DFT results

C14H10O2 (P-1) was studied in r2SCAN+rVV10, where its 2p-projected electron count per C site in the occupied bands equals 2.8, its VBM-referenced center of mass of the occupied C 2p partial DOS equals -4.87 eV, its 1s-projected electron count per H site in the occupied bands equals 0.7, its VBM-referenced center of mass of the occupied H 1s partial DOS equals -5.50 eV, its 2p-projected electron count per O site in the occupied bands equals 4.4 and its VBM-referenced center of mass of the occupied O 2p partial DOS equals -4.12 eV.
Within DFT-r2SCAN, tetragonal Fe2MnGa (No. 139) is found to have a 3d-projected electron count per Fe site in the occupied bands of 6.8, a Fe 3d-band center vs. E_F (occupied states) of -2.68 eV, a 3d-projected electron count per Mn site in the occupied bands of 5.7, a Mn 3d-band center vs. E_F (occupied states) of -2.93 eV, a 4s-projected electron count per Ga site in the occupied bands of 1.3 and a Ga 4s-band center vs. E_F (occupied states) of -7.61 eV.
Within DFT-r2SCAN, Ti3Ni3GeSi2 (P-62m) is found to have a 3d-projected electron count per Ti site in the occupied bands of 3.0, a Ti 3d-band center vs. E_F (occupied states) of -2.17 eV, a 3d-projected electron count per Ni site in the occupied bands of 8.8, a Ni 3d-band center vs. E_F (occupied states) of -2.39 eV, a 4s-projected electron count per Ge site in the occupied bands of 1.4 and a Ge 4s-band center vs. E_F (occupied states) of -9.72 eV.
Within DFT-r2SCAN, tetragonal Fe5IrPt2 (No. 139) is found to have a 3d-projected electron count per Fe site in the occupied bands of 6.6, a Fe 3d-band center vs. E_F (occupied states) of -3.32 eV, a 5d-projected electron count per Ir site in the occupied bands of 8.1, an Ir 5d-band center vs. E_F (occupied states) of -3.33 eV, a 5d-projected electron count per Pt site in the occupied bands of 9.0 and a Pt 5d-band center vs. E_F (occupied states) of -4.12 eV.
Within DFT-r2SCAN, tetragonal La2PdAl (No. 123) is found to have a 3p-projected electron count per Al site in the occupied bands of 1.9 and an Al 3p-band center vs. E_F (occupied states) of -1.41 eV.
Within r2SCAN+rVV10, orthorhombic C6H2Cl2INO2 (No. 62) is found to have a 2p-projected electron count per N site in the occupied bands of 1.8, a VBM-referenced center of mass of the occupied N 2p partial DOS of -8.14 eV, a 5p-projected electron count per I site in the occupied bands of 4.8, a VBM-referenced center of mass of the occupied I 5p partial DOS of -1.40 eV, a 3p-projected electron count per Cl site in the occupied bands of 5.0 and a VBM-referenced center of mass of the occupied Cl 3p partial DOS of -3.14 eV.
Within r2SCAN+U+rVV10, rhombohedral Tl2SrVCl6 (No. 148) is found to have a 6s-projected electron count per Tl site in the occupied bands of 2.0, a VBM-referenced center of mass of the occupied Tl 6s partial DOS of -4.54 eV, a 6p-projected electron count per Tl site in the occupied bands of 0.7, a 3d-projected electron count per V site in the occupied bands of 3.6, a VBM-referenced center of mass of the occupied V 3d partial DOS of -0.89 eV and a 3p-projected electron count per Cl site in the occupied bands of 5.6.
rhombohedral NaSbSeS (No. 160) was studied in DFT-r2SCAN, where its 5s-projected electron count per Sb site in the occupied bands equals 2.0, its VBM-referenced center of mass of the occupied Sb 5s partial DOS equals -7.89 eV, its 5p-projected electron count per Sb site in the occupied bands equals 2.3, its 4p-projected electron count per Se site in the occupied bands equals 4.7, its VBM-referenced center of mass of the occupied Se 4p partial DOS equals -2.31 eV and its 3p-projected electron count per S site in the occupied bands equals 4.8.
monoclinic AgHgCl4 (No. 14) was studied in r2SCAN+rVV10, where its 4d-projected electron count per Ag site in the occupied bands equals 9.5, its VBM-referenced center of mass of the occupied Ag 4d partial DOS equals -3.18 eV, its 5d-projected electron count per Hg site in the occupied bands equals 9.9, its VBM-referenced center of mass of the occupied Hg 5d partial DOS equals -5.56 eV, its 3p-projected electron count per Cl site in the occupied bands equals 5.5 and its VBM-referenced center of mass of the occupied Cl 3p partial DOS equals -2.19 eV.
orthorhombic Pt5Zn2Ge (No. 55) was studied in DFT-r2SCAN, where its 5d-projected electron count per Pt site in the occupied bands equals 9.2, its Pt 5d-band center vs. E_F (occupied states) equals -3.50 eV, its 3d-projected electron count per Zn site in the occupied bands equals 10, its Zn 3d-band center vs. E_F (occupied states) equals -7.39 eV, its 4s-projected electron count per Ge site in the occupied bands equals 1.4 and its Ge 4s-band center vs. E_F (occupied states) equals -10.17 eV.
orthorhombic ordered CaIrGa0.5Al0.5 (No. 72) was studied in DFT-r2SCAN, where its 3p-projected electron count per Al site in the occupied bands equals 2.1 and its Al 3p-band center vs. E_F (occupied states) equals -3.91 eV.
orthorhombic MnRh3Al4 (No. 47) was studied in DFT-r2SCAN, where its 3d-projected electron count per Mn site in the occupied bands equals 5.8, its Mn 3d-band center vs. E_F (occupied states) equals -2.75 eV, its 4d-projected electron count per Rh site in the occupied bands equals 8.5, its Rh 4d-band center vs. E_F (occupied states) equals -3.43 eV, its 3p-projected electron count per Al site in the occupied bands equals 2.1 and its Al 3p-band center vs. E_F (occupied states) equals -4.52 eV.
C20H18N4O15P2V4 (P-1) was studied in r2SCAN+rVV10, where its 2p-projected electron count per N site in the occupied bands equals 3.4, its VBM-referenced center of mass of the occupied N 2p partial DOS equals -5.19 eV, its 1s-projected electron count per H site in the occupied bands equals 0.6, its VBM-referenced center of mass of the occupied H 1s partial DOS equals -6.81 eV, its 3d-projected electron count per V site in the occupied bands equals 3.0 and its VBM-referenced center of mass of the occupied V 3d partial DOS equals -4.49 eV.
Within DFT-r2SCAN, TaV2Ga2 (P4/mbm) is found to have a 4p-projected electron count per Ga site in the occupied bands of 2.5 and a Ga 4p-band center vs. E_F (occupied states) of -3.22 eV.
Within r2SCAN+rVV10, Sn3Bi3Sb (P-1) is found to have a 6p-projected electron count per Bi site in the occupied bands of 3.1, a Bi 6p-band center vs. E_F (occupied states) of -2.78 eV, a 5s-projected electron count per Sb site in the occupied bands of 1.7, a Sb 5s-band center vs. E_F (occupied states) of -9.12 eV, a 5p-projected electron count per Sb site in the occupied bands of 3.3 and a Sb 5p-band center vs. E_F (occupied states) of -2.93 eV.
monoclinic Pu2Br3F (No. 12) was studied in r2SCAN+U, where its 2p-projected electron count per F site in the occupied bands equals 5.5 and its VBM-referenced center of mass of the occupied F 2p partial DOS equals -8.10 eV.
tetragonal KAg2SbSe4 (No. 121) was studied in r2SCAN+rVV10, where its 3p-projected electron count per K site in the occupied bands equals 6.0, its VBM-referenced center of mass of the occupied K 3p partial DOS equals -14.03 eV, its 4d-projected electron count per Ag site in the occupied bands equals 9.8, its VBM-referenced center of mass of the occupied Ag 4d partial DOS equals -3.92 eV, its 5s-projected electron count per Sb site in the occupied bands equals 1.5 and its VBM-referenced center of mass of the occupied Sb 5s partial DOS equals -11.24 eV.
trigonal MnCo3Ge2 (No. 164) was studied in DFT-r2SCAN, where its 4p-projected electron count per Ge site in the occupied bands equals 3.1 and its Ge 4p-band center vs. E_F (occupied states) equals -4.80 eV.
tetragonal Ti3Mo2Pt (No. 123) was studied in DFT-r2SCAN, where its 3d-projected electron count per Ti site in the occupied bands equals 2.8, its Ti 3d-band center vs. E_F (occupied states) equals -1.71 eV, its 4d-projected electron count per Mo site in the occupied bands equals 5.5, its Mo 4d-band center vs. E_F (occupied states) equals -1.72 eV, its 5d-projected electron count per Pt site in the occupied bands equals 8.9 and its Pt 5d-band center vs. E_F (occupied states) equals -4.07 eV.
Within DFT-r2SCAN, orthorhombic Sc6Fe2Ag (No. 71) is found to have a 3d-projected electron count per Sc site in the occupied bands of 1.9, a Sc 3d-band center vs. E_F (occupied states) of -1.28 eV, a 3d-projected electron count per Fe site in the occupied bands of 6.9, a Fe 3d-band center vs. E_F (occupied states) of -2.28 eV, a 4d-projected electron count per Ag site in the occupied bands of 9.7 and an Ag 4d-band center vs. E_F (occupied states) of -5.19 eV.
Within DFT-r2SCAN, orthorhombic BaRhIn3 (No. 65) is found to have a 5p-projected electron count per In site in the occupied bands of 2.2 and an In 5p-band center vs. E_F (occupied states) of -2.71 eV.
monoclinic ordered Ba0.3Sr0.4Ca0.3 (No. 6) was studied in DFT-r2SCAN, where its 5p-projected electron count per Ba site in the occupied bands equals 6.0 and its Ba 5p-band center vs. E_F (occupied states) equals -14.69 eV.
Within DFT-r2SCAN, rhombohedral Sc4AgAuGa2 (No. 166) is found to have a 4s-projected electron count per Ga site in the occupied bands of 1.3, a Ga 4s-band center vs. E_F (occupied states) of -6.54 eV, a 4p-projected electron count per Ga site in the occupied bands of 2.9 and a Ga 4p-band center vs. E_F (occupied states) of -2.25 eV.
Within DFT-r2SCAN, monoclinic Ga5Al6 (No. 12) is found to have a 4s-projected electron count per Ga site in the occupied bands of 1.2, a Ga 4s-band center vs. E_F (occupied states) of -5.70 eV, a 4p-projected electron count per Ga site in the occupied bands of 2.0, a Ga 4p-band center vs. E_F (occupied states) of -4.34 eV, a 3p-projected electron count per Al site in the occupied bands of 1.9 and an Al 3p-band center vs. E_F (occupied states) of -4.44 eV.